Computed values

formula & space group & case & functional & remark & result \\
\hline
ZrTiTe4 & P2/m & S substituting for Te (next to 1 Ti and 2 Zr), 1 in 16 & r2SCAN+D3(BJ) & - & density of states within about 0.4 eV of the Fermi energy 0.377 states/eV per atom \\
ZnPd₆Cr & Pmmm, orthorhombic & point defect Ni(Pd) (next to 2 Cr, 8 Pd and 2 Zn), 1 of 24 replaced & hybrid DFT (HSE06) & - & density of states within about 0.4 eV of the Fermi energy 0.451 states/eV per atom; electron spin polarization in an energy window around EF -24.11 %; largest local magnetic moment (spin contribution) 3.730 μB \\
tetragonal AlPt₃ & P4/mbm, tetragonal & - & OFR2 & - & density of states within about 0.4 eV of the Fermi energy 0.545 states/eV per atom \\
B2 RuV & Pm-3m, cubic & point defect Al(V), 1 of 16 replaced & hybrid DFT (HSE06) & doubtful & density of states within about 0.4 eV of the Fermi energy 0.905 states/eV per atom \\
Hf2Ti2N3 & P-1 & neutral N vacancy (next to 3 Hf and 3 Ti), 35-atom cell & hybrid DFT (HSE06) & - & density of states within about 0.4 eV of the Fermi energy 0.320 states/eV per atom \\
AgPt₉Y₂ & P4/mmm, tetragonal & point defect V(Pt)[0] (site 4 of 4), cell size N_atoms = 24 & r2SCAN+rVV10 & - & density of states within about 0.4 eV of the Fermi energy 0.728 states/eV per atom \\
Hf5ZrRu6 & Cmmm & neutral Ru-on-Hf antisite (site 2 of 3), 36-atom cell & BEEF-vdW & - & density of states within about 0.4 eV of the Fermi energy 0.445 states/eV per atom \\
Sr3Ir4Sn4 & I-42m & neutral Ir-on-Sn antisite, 33-atom cell & DFT (r2SCAN) & - & density of states within about 0.4 eV of the Fermi energy 0.429 states/eV per atom \\
GaAu₂CaGe & P4/nmm, tetragonal & point defect Au(Ca)[0], cell size N_atoms = 30 & r2SCAN+SOC & - & density of states within about 0.4 eV of the Fermi energy 0.389 states/eV per atom \\
Zn₃Cu₂Y & P6/mmm, hexagonal & point defect Ti(Y), 1 of 6 replaced & DFT (r2SCAN) & - & density of states within about 0.4 eV of the Fermi energy 0.451 states/eV per atom \\
Ni₂InBiO₆ & R3, rhombohedral & point defect Sn(Bi), 1 of 4 replaced & hybrid DFT (HSE06) & - & density of states within about 0.4 eV of the Fermi energy 0.088 states/eV per atom; electron spin polarization in an energy window around EF 99.86 %; total spin magnetic moment of the cell 15 μB; largest local magnetic moment (spin contribution) 1.743 μB \\
Cu₂Pd₃Sr & P6/mmm, hexagonal & - & DFT (r2SCAN) & - & density of states within about 0.4 eV of the Fermi energy 0.460 states/eV per atom \\
body-centered cubic tantalum metal & - & - & WC & - & density of states within about 0.4 eV of the Fermi energy 1.337 states/eV per atom \\
La₆As₂SbP₃ & C2/m, monoclinic & - & DFT (r2SCAN) & - & density of states within about 0.4 eV of the Fermi energy 0.114 states/eV per atom \\
Au₂Ni & I4/mmm, tetragonal & point defect Ag(Au), 1 of 18 replaced & r2SCAN+rVV10 & - & density of states within about 0.4 eV of the Fermi energy 1.139 states/eV per atom \\
Pd₃Pt₅ & R-3m, rhombohedral & point defect V(Pt)[0] (site 1 of 3), cell size N_atoms = 32 & WC & - & density of states within about 0.4 eV of the Fermi energy 1.607 states/eV per atom \\
TiZrGeSi₃ & C222₁, orthorhombic & point defect V(Si)[0] (14-fold site), cell size N_atoms = 36 & hybrid DFT (HSE06) & - & density of states within about 0.4 eV of the Fermi energy 0.342 states/eV per atom \\
Al₉CuMoW & P312, trigonal & point defect V(Al)[0] (site 1 of 4), cell size N_atoms = 36 & DFT (PBEsol) & - & density of states within about 0.4 eV of the Fermi energy 0.484 states/eV per atom \\
MgPt5Ga & P4/mmm & Al substituting for Ga, 1 in 4 & DFT (r2SCAN) & - & density of states within about 0.4 eV of the Fermi energy 0.695 states/eV per atom \\
W₂VSi₆ & C222, orthorhombic & - & mBEEF & - & density of states within about 0.4 eV of the Fermi energy 0.274 states/eV per atom \\
L21 GaIr₂Mn & - & point defect Cu(Mn), 1 of 8 replaced & DFT (r2SCAN) & - & density of states within about 0.4 eV of the Fermi energy 0.521 states/eV per atom; electron spin polarization in an energy window around EF 64.00 %; total spin magnetic moment of the cell 29.68 μB; largest local magnetic moment (spin contribution) 3.774 μB \\
V₂WNbS₈ & P3m1, trigonal & - & vdW-DF-C09 & - & density of states within about 0.4 eV of the Fermi energy 0.495 states/eV per atom; electron spin polarization in an energy window around EF -7.38 %; largest local magnetic moment (spin contribution) 0.641 μB \\
Ni₂CoSb & P4/mmm, tetragonal & point defect Si(Sb), 1 of 8 replaced & DFT (r2SCAN) & - & density of states within about 0.4 eV of the Fermi energy 0.838 states/eV per atom \\
Sc4BiSe3 & Pmmm & neutral Se interstitial, 32-atom cell & DFT (PBEsol) & - & density of states within about 0.4 eV of the Fermi energy 0.510 states/eV per atom \\
Cu₂Ge & P4/nmm, tetragonal & - & SCAN+rVV10 & - & density of states within about 0.4 eV of the Fermi energy 0.324 states/eV per atom \\
Hf₃Ge & P1, triclinic & - & DFT (PBEsol) & - & density of states within about 0.4 eV of the Fermi energy 0.860 states/eV per atom \\
Pd₁₃Te₃ & Fd-3m, cubic & point defect Cl(Te) (site 2 of 2), 1 of 6 replaced & BEEF-vdW & - & density of states within about 0.4 eV of the Fermi energy 0.636 states/eV per atom \\
Ni₅B₃ & Fmmm, orthorhombic & - & DFT (PBEsol) & - & density of states within about 0.4 eV of the Fermi energy 0.494 states/eV per atom \\
YAsTe & P4/nmm, tetragonal & point defect As(Te)[0], cell size N_atoms = 48 & r2SCAN+SOC & doubtful: the cells may differ in a second way, such as a distortion that only some of them made, so their differences needn't come from the stated change & density of states within about 0.4 eV of the Fermi energy 0.276 states/eV per atom \\
PtYSi₂ & P2₁/m, monoclinic & point defect V(Si)[0] (4-fold site), cell size N_atoms = 32 & DFT (PBEsol) & - & density of states within about 0.4 eV of the Fermi energy 0.383 states/eV per atom \\
In₂Y₆N & Fm-3m, cubic & point defect Tl(In), 1 of 8 replaced & DFT (r2SCAN) & doubtful & density of states within about 0.4 eV of the Fermi energy 0.744 states/eV per atom \\
Al₅CoNb & P4/mmm, tetragonal & - & r2SCAN-L & - & density of states within about 0.4 eV of the Fermi energy 0.480 states/eV per atom \\